Computed values

Formula & Case & Functional & Remark & Result \\
\hline
H/Si(001)-(2×1) & reaction Si2H6(g) + H* → Si2H5* + H2(g) (exchange with a surface group; the molecule's Si atom gives one of its own H atoms to the leaving group, and takes the surface's) at a surface Ge atom next to Si, surface cell area 2.36 nm² & HSE06-D3(BJ)//r²SCAN+rVV10 & not checked against measurements & activation barrier relative to the adsorbed state 2.26 eV; ΔE‡ measured from the infinitely separated reactants 1.72 eV; activation energy of the reverse reaction starting from the adsorbed products 2.41 eV; overall reaction barrier, maximum energy rise from any state to a subsequent state, including product desorption 2.26 eV \\
amorphous Al$_{2}$O$_{3}$ surface with an OH density of 7.2 nm⁻² & reaction C2F3O2* + H2 → CF3COOH + H* at a full inhibitor layer of CF3COOH (bound by CF3COOH + OH* → C2O2F3* + H2O; 3.6 per nm²), 1.11 nm² surface unit cell & HSE06-D3(BJ)//r²SCAN+rVV10 & r2SCAN+rVV10 missed its lab check on layers' densities and losses; one patch of a glass that a learned potential made; the slab has a lower form & activation energy from the adsorbed state 1.97 eV; transition-state level, with the zero of energy at the separated reactants 1.83 eV; reaction energy from the separated reactants to the adsorbed products 1.10 eV; overall reaction energy, separated reactants to separated products 1.92 eV; by-product desorption energy 0.82 eV \\
α-cristobalite SiO$_{2}$(101) surface with 4.9 single silanols/nm² & etch step (*O)3Hf(OH) + HF(g) → (*O)3HfF + H2O(g) (HF replacing OH; Hf in place of the reacting Si atom), 1.63 nm² supercell & RPBE//r²SCAN+rVV10 & r2SCAN+rVV10 missed its lab check on barriers; a barrierless path may exist; a higher saddle may lie on the way; the saddle covers only a later part of the step & kinetic barrier from the starting point of the reaction pathway 0.28 eV; transition-state energy minus the sum of the isolated reactant energies -0.87 eV; effective barrier (largest energy rise from an earlier to a later state along the pathway, including desorption) 0.50 eV \\
Ir(111) with a terrace Br coverage of 3.9 nm⁻² & etch step *IrBr2 + *Br → IrBr3(g) (the Ir is an adatom, and takes Br from the terrace), surface unit cell of 1.02 nm² & rev-vdW-DF2//r²SCAN+rVV10 & not checked against measurements; a higher saddle may lie on the way; the saddle may be that of another motion & reaction barrier 0.13 eV; E$_{a}$,rev (from the adsorbed products) 0.11 eV \\
Cl/Si(001)-(2×1), Cl-covered everywhere but the reaction site & reaction Ge2H6(g) → GeH3* + GeH3* (dissociative adsorption) at the two atoms of one dimer (bare Si and bare Si), surface cell area 2.36 nm² & HSE06-D3(BJ)//r²SCAN+rVV10 & r2SCAN+rVV10 missed its lab check on barriers; a lower path may exist & activation barrier relative to the adsorbed state 0.84 eV; ΔE‡ measured from the infinitely separated reactants -0.13 eV; activation energy of the reverse reaction 2.76 eV \\
Ru(dmbd)(CO)$_{2}$* on a-HfO$_{2}$ (6.7 OH per nm²), formed via Ru(dmbd)(CO)$_{3}$ → Ru(dmbd)(CO)$_{2}$* + CO & reaction Ru(dmbd)(CO)2* + H2 → Ru(dmbd)(CO)(H2)* + CO, 1.19 nm² surface unit cell & optB88-vdW//r²SCAN+rVV10 & not checked against measurements; a higher saddle may lie on the way; one patch of a glass that a learned potential made; the ligand could probably leave far faster unaided; the precursor's own reaction is doubtful; the saddle covers only part of the step & activation energy from the adsorbed state 1.44 eV; transition-state level, with the zero of energy at the separated reactants 1.34 eV \\
clean InN(11-20) & reaction Ge (adatom) + In (top layer) → Ge (top layer) + In (adatom) (an adatom's exchange into the top layer), 1.40 nm² cell & r²SCAN+rVV10 & not checked against measurements & energy barrier 0.76 eV; reverse reaction barrier measured from an intermediate 2.17 eV \\
bare α-MoO3(010) & ligand transfer O* + SO2Cl2 → O-SO2Cl* + Cl*, which hands Cl to a top Mo atom (originally bonded to 6 O), 1.29 nm² cell & RPBE//r²SCAN+rVV10 & not checked against measurements; a lower path may exist; the slab may be too thin & activation barrier relative to the adsorbed state 2.89 eV; relative energy of the transition state, with the separated reactants as zero 3.23 eV; activation energy of the reverse reaction 1.58 eV; largest cumulative energy rise between any state and a later one on the reaction pathway 3.23 eV \\
bare TiN(100) & reaction BuNH2 → C4H10N* + H* (by C-H scission, on the surface's metal atoms; BuNH2 = butylamine), 1.16 nm² cell & optB88-vdW//r²SCAN+rVV10 & r2SCAN+rVV10 missed its lab check on barriers & activation energy from the adsorbed state 1.79 eV; transition-state level, with the zero of energy at the separated reactants 0.46 eV \\
amorphous WO3 with 4.1 OH per nm² (a model of tungsten's native oxide) & reaction MoOCl4 → MoOCl3* + Cl*, 1.46 nm² cell & rev-vdW-DF2//r²SCAN+rVV10 & r2SCAN+rVV10 missed its lab check on barriers; one patch of a glass that a learned potential made & activation energy from the adsorbed state 0.60 eV; transition-state level, with the zero of energy at the separated reactants -0.19 eV \\
dimerized Ge(100)-(2×1) with one terminal Ge-H bond per dimer atom & etch step (*Ge)2(*GeH)GeH + H2(g) → (*Ge)2GeH2 + *GeH2 (H2 breaking the Ge-Ge dimer bond), 1.28 nm² supercell & RPBE//r²SCAN+rVV10 & r2SCAN+rVV10 missed its lab check on barriers & activation barrier relative to the adsorbed reactants 2.02 eV; transition-state energy minus the sum of the isolated reactant energies 2.02 eV; reverse barrier height 1.75 eV \\
otherwise H-terminated GaN(0001) & reaction NH2* + H* → NH3(g) (recombinative desorption) at two neighbouring top atoms (Ga-NH2 and Ga-H), H-covered to 0.75 monolayer, 1.05 nm² periodic surface cell & ωB97M-V//r²SCAN+rVV10 & r2SCAN+rVV10 missed its lab check on barriers; the surface rearranged as it relaxed & energy barrier 1.89 eV; activation energy of the reverse reaction starting from the adsorbed products 0.66 eV; overall reaction barrier, maximum energy rise from any state to a subsequent state, including product desorption 3.11 eV \\